Calculated properties

At the DD-PBE0 level, fluorine substituting for oxygen in amorphous indium gallium zinc oxide (In:Ga:Zn = 2:1:3) (O site originally coordinated by two Zn at 1.88 and 1.92 Å and one In at 2.04 Å) (remark: a learned potential made the glass; not checked against measurements; one site in one model) shows a transition level below conduction band (+1/-1) of -0.40 eV. According to rev-vdW-DF2 on r²SCAN+rVV10 geometries, lone Cr atom on a substrate-free pristine 1T-SnS2 single layer (remark: not checked against measurements; assumes that the spin changes freely) has a barrier to pass through the sheet from where it lands of 2.41 eV. At the HSE06-D3(BJ)//r²SCAN+rVV10 level, the reaction GeCl4(g) → GeCl3* + Cl* (dissociative adsorption) at neighbouring atoms of two dimers in one row (bare Ge and bare Ge) on otherwise H-saturated Si(001)(2×1) (slab model with a 2.36 nm² lateral cell) (remark: r2SCAN+rVV10 missed its lab check on barriers; a lower path may exist) shows an activation barrier (from the adsorbed state) of 0.23 eV, a transition-state energy (relative to the separated reactants) of -0.29 eV, a reverse barrier of 2.66 eV and an overall barrier (largest rise from any state to a later one) of 0.23 eV. At the transition-state theory on ωB97M-V//r²SCAN+rVV10 level, the reaction O-H* + Ru(cymene)(chd) → O-Ru(chd)(cymene·H)* (Ru(cymene)(chd) = (1,3-cyclohexadiene)(p-cymene)ruthenium) at a full inhibitor layer of acetic acid (bound by AcOH + OH* → C2H3O2* + H2O; 0.7 per nm²) on methylated a-SiO2 (SiOCH model) with 2.8 Si-CH3 and 1.4 OH per nm² (10 Pa gas pressure, 1.45 nm² cell) (remark: not checked against measurements; an unconfirmed saddle; one patch of a glass that a learned potential made; the product can fall back, so it assumes a further step that takes 1 s; the slab may have a lower form; with estimated vibrations) shows a log10 of the net rate per site in s⁻¹, ignoring competing reactions (150 °C) of -26.8, a log10 of the net rate per site in s⁻¹, ignoring competing reactions (250 °C) of -24.8 and a log10 of the net rate per site in s⁻¹, ignoring competing reactions (350 °C) of -23.4. At the DFT-r2SCAN level, an interstitial H2O (molecular or as 2 OH) in a-In-Ga-Zn-O with In:Ga:Zn = 1:3:6 (at a site beside a void where it rests at charge 0 as two hydroxyls, with O bonded to Zn at 1.95 Å, Zn at 1.99 Å, Ga at 2.29 Å, and O bonded to Zn at 1.95 Å, Zn at 2.02 Å, Fermi level at the conduction band minimum, against water vapour) (remark: a learned potential made the glass; not checked against measurements, and a related check on crystals missed; without dispersion; one site in one model) shows a formation energy (charge 0) of -0.79 eV. According to optB88-vdW on rev-vdW-DF2 geometries, an ordered monolayer of the phosphonic acid C18H39O3P (R-PO(OH)2 → RPO3* + H2, R = octadecyl) on clean copper (100) surface (remark: not checked against measurements; a small difference, which magnifies errors) has a reaction energy per added molecule (on going from 3.94 to 4.51 per nm², negative if favourable) of -1.4 eV and a reaction energy per added molecule (on going from 4.51 to 5.26 per nm², negative if favourable) of 1.0 eV. According to transition-state theory on PBEsol, a single rhodium adatom on rhodium (111) with silicon on a quarter of the top-layer lattice sites (remark: not checked against measurements; the added element's arrangement is assumed) has a rate per path of hopping in the easiest direction (25 °C) of 1.6e-07 s⁻¹, a rate per path of hopping in the easiest direction (100 °C) of 0.0012 s⁻¹, a rate per path of hopping in the easiest direction (250 °C) of 31 s⁻¹ and a rate per path of hopping in the easiest direction (400 °C) of 8600 s⁻¹. At the LC-ωPBE-D3(BJ)/SMD//B3LYP-D4 level, Si-Si bond oxidation by H2O2 in water (silicon cluster model SiH2(OH)-SiH2F) (reactants plus 3 explicit H2O, etchant conc. 1 M, multistep oxidative route) (remark: this method missed its lab check) shows a Gibbs energy barrier at 25 °C (largest rise from the reactants or any minimum reached first) of 83.5 kJ/mol and a log10 of the Eyring rate per bond in s⁻¹ (25 °C, 1 mol/L of etchant) of -1.8. At the RPBE level, an Al substitutional on Si in rhodium monosilicide [Pnma, orthorhombic] (remark: not checked against measurements) shows a formation energy relative to that of Al's most stable site (extreme Rh-rich limit, where a native defect costs no energy) of 0.00 eV, a formation energy relative to that of Al's most stable site (extreme Si-rich limit, where a native defect costs no energy) of 1.17 eV and a formation energy relative to that of Al's most stable site (chemical potentials midway between their two extremes) of 0.00 eV. According to CCSD(T)//ωB97X-D3(BJ), the gas-phase dissociative ionization e⁻ + SiHMe(OEt) → SiMe(OEt)⁺ + H + 2 e⁻ (remark: not checked against measurements) has a thermochemical threshold energy at 0 K of 10.13 eV. At the r²SCAN+rVV10 level, one H2 molecule in amorphous Ga2O3 (at one cell's bottleneck, in a ring of 4 Ga and 4 O atoms, centred 1.56 Å from the nearest atom of the undisturbed glass, closest contact H to O 1.94 Å) (remark: not checked against measurements; a learned potential made the glass; for the intact gas, which may also react with the glass) shows a barrier to permeation (highest point of the easiest path through the glass, relative to the free gas) of 1.84 eV, a barrier to diffusion (highest point of the easiest path through the glass, relative to the lowest site) of 1.80 eV and a zero-point correction to the barrier to permeation of 0.18 eV. According to r²SCAN+rVV10, Cl2/β-Si3N4(0001) with 6.0 F nm⁻² and 6.0 NH nm⁻² (associative (non-dissociative) adsorption at 0.67 nm⁻²) has a shortest nonbonded distance from adsorbate Cl to surface F of 2.79 Å and a largest change in Cl-Cl bond length on adsorption of 0.003 Å. At the rev-vdW-DF2 level, SiClF3/RuSi(110) (CsCl-type, Ru/Si-terminated) shows a F-Si bond length within the adsorbate of 1.58 Å and a Si-Cl bond length within the adsorbate of 2.02 Å. According to harmonic transition-state theory on RPBE//rev-vdW-DF2, AlCl3F* → AlCl2F* + Cl* on the Al-terminated Al3Ti(110) surface has a log10 of the forward rate constant in s⁻¹ (200 °C) of 12.4, a log10 of the forward rate constant in s⁻¹ (300 °C) of 12.4, a log10 of the forward rate constant in s⁻¹ (400 °C) of 12.4 and a log10 of the backward rate constant in s⁻¹ (300 °C, per site at unit coverages) of 8.2. According to BEEF-vdW on rescaled rev-vdW-DF2 geometries, a substitutional As impurity at a lattice site 1.4 Å beneath the (100) surface of Mo (remark: the same calculation in rev-vdW-DF2 missed its lab check on pure metals) has a substitution energy (As taken from gaseous AsH3 minus 3/2 H2, Mo returned to solid Mo) of -0.11 eV and a segregation energy (from the like site 4.6 Å deep, negative if this site is favored) of -0.19 eV. According to PBE0-D3(BJ)//ωB97X-D3(BJ), dissociative electron capture by gaseous WHF to give WF + H⁻ (remark: not checked against measurements) has a thermochemical threshold energy at 0 K of 2.41 eV. According to r²SCAN-D4//ωB97X-D3(BJ), the gas-phase EI fragmentation pathway BHCl2 + e⁻ → BHCl + Cl⁺ + 2e⁻ (remark: not checked against measurements) has a thermochemical threshold energy at 0 K of 18.13 eV. According to scalar-relativistic CCSD(T), a free pair of neutral tellurium and thallium atoms (lowest-lying state found, classical elastic scattering, repulsive part of the interaction, vs. relative kinetic energy) (remark: not checked against measurements) has a momentum-transfer cross section (at 100 eV) of 5.97 Å² and a momentum-transfer cross section (at 300 eV) of 3.97 Å². According to transition-state theory on rev-vdW-DF2//r²SCAN+rVV10, the reaction [C2H3O2]* + Mo(MeCp)(CO)2(NO) → [C2H3O2]Mo(MeCp)(CO)(NO)* + CO (Mo(MeCp)(CO)2(NO) = dicarbonyl(methylcyclopentadienyl)(nitrosyl)molybdenum) at a full inhibitor layer of acetic acid (bound by AcOH → C2H3O2* + ½ H2; 5.6 per nm²) on pristine TiN(100) (10 Pa gas pressure, 1.78 nm² cell) (remark: not checked against measurements; a higher saddle may lie on the way; an unconfirmed saddle; other bonds change too; with estimated vibrations) has a log10 of the reverse rate constant in s⁻¹ (250 °C) of 9.6 and a log10 of the reaction probability per collision (250 °C) of -27.0. According to rev-vdW-DF2, an ordered monolayer of the amine C6H7N (R-NH2 → RNH2*, R = phenyl) on clean monoclinic HfO2(001) (remark: this kind of calculation missed its lab check; at one density or more, includes a rearrangement of the surface) has a packing density with the lowest energy per molecule (out of 2.53 and 3.79) of 2.53 molecules/nm². According to r²SCAN+rVV10//rev-vdW-DF2, the reaction Ru(hfac)2(CO)* → Ru(hfac)(CO)* + hfac* on Ru(0001) (hfac: hexafluoroacetylacetonate) (remark: the same calculation in rev-vdW-DF2 missed its lab check; the saddle has no imaginary mode on a rigid slab) has an activation barrier from the adsorbed reactant of 1.12 eV. At the transition-state theory on HSE06-D3(BJ)//r²SCAN+rVV10 level, the reaction SiCl4 → SiCl3* + Cl* on amorphous Al2O3 film surface with an areal OH density of 7.2/nm² (10 Pa gas pressure, 1.11 nm² cell) (remark: r2SCAN+rVV10 missed its lab check on sticking probabilities; a higher saddle may lie on the way; includes a surface proton's move; one patch of a glass that a learned potential made; other bonds change too; the slab has a lower form; with estimated vibrations) shows a log10 of the rate constant of the reaction from the adsorbed state in s⁻¹ (250 °C) of 10.6. According to RPBE, an ordered alloy with Mg on 1 of 8 Ga sites in GaAs [F-43m] (neutral Ga7MgAs8 cell of symmetry F-43m, in shear on (111) along [11-2], other stresses relaxed) has a true shear stress (at 21% shear strain) of 3.60 GPa, a true shear stress (at 24.5% shear strain) of 3.91 GPa, a true shear stress (at 28% shear strain) of 4.09 GPa, a true shear stress (at 30.2% shear strain) of 4.14 GPa, a true shear stress (at 31.5% shear strain) of 4.12 GPa and a true shear stress (at 33.2% shear strain) of 4.03 GPa. At the BEEF-vdW on rescaled rev-vdW-DF2 geometries level, Cu_Si defect 2.3 Å beneath the Mo/Si-terminated tetragonal MoSi2(110) surface (remark: the same calculation in rev-vdW-DF2 missed its lab check on pure metals; reference state: run without spin, though it may be magnetic) shows a segregation energy (from the like site 4.5 Å deep, negative if this site is favored) of -0.02 eV. According to RPBE//rev-vdW-DF2, the reaction Pt(CH3)2(cod)* + H* → Pt(CH3)(cod)* + CH4* on Si-terminated PtSi(011) (axes b < a < c) (cod: 1,5-cyclooctadiene) has an activation barrier from the separately adsorbed reactants of 0.97 eV. According to LAK ΔSCF on r²SCAN geometries, an O atom (neighbours Zn at 1.87 Å (which has 4 O), Zn at 2.01 Å (5 O), In at 2.18 Å (6 O), In at 2.18 Å (6 O)) in amorphous ternary oxide containing indium and zinc in a mole ratio of 1 to 1 (quenched, defect-free, sample ID 3) (remark: not checked against measurements; a learned potential made the glass) has a core-level O 1s binding-energy shift (relative to its element's mean in the defect-free film) of 0.50 eV. According to optB88-vdW//rev-vdW-DF2, the reaction CH2OH* → CH2* + OH* on Al/Ir-terminated IrAl(110) (remark: not checked against measurements) has a reaction energy (each species adsorbed separately) of -0.28 eV. At the r²SCAN + Boltzmann transport with a constant mean free path level, Na3AgIn2 [Fd-3m, cubic] (structure optimized with r2SCAN) (remark: this method missed its lab check; may not be converged) shows an apparent carrier density from the size of the mean Hall coefficient at 295 K of 1.07 ×10²² cm⁻³ and a Hall mobility at 295 K per nm of mean free path of 1.75 cm²/(V s). At the LAK on r²SCAN geometries level, an O atom (bonded to 3 In and 1 Ga; 3.00 Å from the defect) at an O vacancy holding two H (charge +2; as one H on metal and a hydroxyl; the missing O was bonded to 1 In and 2 Ga; nearest metals In at 2.0 Å, Ga at 2.2 Å, Ga at 2.2 Å, Ga at 3.2 Å and In at 3.3 Å) in amorphous ternary oxide containing indium and gallium in a mole ratio of 1 to 1 (remark: such values missed their lab check; a learned potential made the glass; the structure isn't a minimum in HSE06) shows a quadrupole coupling C_Q of ¹⁷O of 2.82 MHz. According to r²SCAN-D4//ωB97X-D3(BJ), the gas-phase dissociative ionization e⁻ + CuCp(N2) → Cu(N2) + Cp⁺ + 2 e⁻ (remark: not checked against measurements; a ligand is only loosely held, with no true bond) has a thermochemical threshold energy at 0 K of 12.00 eV. According to ωB97M-V/SMD//B3LYP-D4, the first transition state for cleavage of the Si-N bond in the silicon nitride cluster model Si(NHSiH3)2(NH2)-NHSiH3 by aqueous OH⁻ (3 further explicit waters, etchant at 1 mol/L, associative path; at this point: Si-O forms) has a Si-N Wiberg bond order (bond to the leaving group) of 0.77, an intrinsic atomic orbital charge on the central Si of 1.71 e, an intrinsic atomic orbital charge on the leaving N of -1.17 e and a Si-O Wiberg bond order (forming bond) of 0.15. At the r²SCAN+rVV10 level, silicon-substituted P21/c HfO2 (12.5% of cation sites) with the dopants filling adjacent cation planes in turn, the planes stacked along the polar phase's b axis (Hf28Si4O64 periodic cell, no epitaxial constraint, relaxed lattice) (remark: the monoclinic phase is strongly distorted) shows a mean static permittivity (at fixed strain) of 17.9, a lowest principal static permittivity (at fixed strain) of 14.8, a middle principal static permittivity (at fixed strain) of 17.8 and a highest principal static permittivity (at fixed strain) of 21.2.